Computed values

When La₄Cu₄O₄SeS₃ in P4mm, #99 is calculated with DFT-r2SCAN (remark: without LO-TO splitting), the highest phonon wavenumber at q = 0 (without LO–TO splitting) is 542 cm^-1.
When hole carriers in Ba-Mg-Bi compound Ba₂MgBi₂ in Ibam, #72 is calculated with HSE06 + spin-orbit coupling, the Seebeck coefficient at 900 K and a carrier concentration of 1e+18 cm⁻³ is 64 μV/K, the Seebeck coefficient at 900 K and a carrier concentration of 1e+19 cm⁻³ is 316 μV/K, the Seebeck coefficient at 900 K and a carrier concentration of 1e+20 cm⁻³ is 227 μV/K and the Seebeck coefficient at 900 K and a carrier concentration of 1e+21 cm⁻³ is 79 μV/K.
When electrons in InP4N7 in Pmn21 is calculated with HSE06 + spin-orbit coupling, the Seebeck coefficient at 900 K and a carrier concentration of 1e+18 cm⁻³ is -736 μV/K, the Seebeck coefficient at 900 K and a carrier concentration of 1e+19 cm⁻³ is -539 μV/K, the Seebeck coefficient at 900 K and a carrier concentration of 1e+20 cm⁻³ is -345 μV/K and the Seebeck coefficient at 900 K and a carrier concentration of 1e+21 cm⁻³ is -167 μV/K.
When the magnesium cadmium oxide Mg₃CdO₄ in Pmn2₁, #31 (temperature: 300 K) is calculated with DFT-r2SCAN, the single-grain lattice thermal conductivity κl (a axis, 100 nm grain) is 9.1 W m-1 K-1, the phonon thermal conductivity in the b direction inside one 100 nm grain is 7.2 W m-1 K-1 and the lattice thermal conductivity along the c axis within a single 100 nm grain is 12 W m-1 K-1.